compound	system	theory	remark	lowest-formation-energy charge state with the Fermi level at the valence band edge of amorphous HfO₂ [e]	most stable charge state when EF lies at the CBM of a-HfO₂ [e]
near-interface oxygen vacancy in a-HfO₂/a-SiO₂	5.5 Å from interface 1 on the amorphous SiO₂ side	r²SCAN	one site in one model; shallow levels aren't counted	2	0.00